Simulation summary

According to r²SCAN+rVV10, amorphous Si54La40Zr6 oxide (remark: a learned potential made the glass) has a density (d) of 4.383 g/cc, a Young's modulus of 78.1 GPa, a ⟨CN_cation⟩ of 5.43, an avg. bond length of 2.137 Å and a formation energy E_f of -3.37 eV per atom.
According to r²SCAN+rVV10, a-HfON (36.9 at.% Hf, 41.6 at.% O and 21.5 at.% N) (remark: a learned potential made the glass) has a density (d) of 10.05 g/cc, a Young's modulus of 164 GPa, a ⟨CN_cation⟩ of 6.11, an avg. bond length of 2.133 Å and a formation energy E_f of -3.01 eV per atom.